Computed values

| formula | symmetry | system | functional | result | expt. |
|---|---|---|---|---|---|
| CuAu-ordered Ga0.5Al0.5N | - | - | LAK | computed widest band gap in the vicinity of the Fermi level 3.790 eV; computed HOMO-LUMO energy gap ΔE_HL 3.790 eV | - |
| ordered In0.75Al0.25As | Cm | - | PET-MAD-S 1.6 (machine-learned potential) | volume per atom 26.9 Å³/atom | - |
| tantalum pentoxide (Ta2O5) | Pmmn | (010) surface plane, 6.6 Å slab | revPBE | conduction band minimum below the vacuum level 3.41 eV | Ta2O5 (phase not stated): electron affinity = 3.3 eV |
| Ti4CdAlC2 | P-6m2 | (11-20) surface plane, 6.1 Å slab | DFT (PBEsol) | surface formation energy 2.44 J m-2 | - |